DFT results

With Kwant, on bands from HSE06 with spin-orbit coupling, we obtain for MgZnS<sub>2</sub> in P-4m2 a reverse tunneling current at V<sub>R</sub> = 0.3 V of -4.23 log₁₀ of A/cm². Calculations on InGeCl<sub>3</sub> in R3c with Kwant, on bands from HSE06 with spin-orbit coupling (remark: or less) yield a reverse tunneling current at V<sub>R</sub> = 0.3 V of -6 log₁₀ of A/cm². With Kwant, on bands from r2SCAN with spin-orbit coupling, we obtain for Mg2SnSiN4 in Pmn21 (donors: 10, acceptors: 10, bias: 0.3) a reverse tunneling current at V<sub>R</sub> = 0.3 V of -0.5 log₁₀ of A/cm², a tunnelling resistance at zero bias of 1.9 log₁₀ of Ω cm² and a peak tunnelling current density under forward bias of -3.63 log₁₀ of A/cm². With Kwant, on bands from HSE06 with spin-orbit coupling, we obtain for MgMoN2 in P63/mmc (plane: (1 1 0), donors: 5, acceptors: 5, bias: 0.3) (remark: or less, for an indirect gap, without phonons) a reverse tunneling current at V<sub>R</sub> = 0.3 V of -6 log₁₀ of A/cm² and a peak tunnelling current density under forward bias of -6 log₁₀ of A/cm².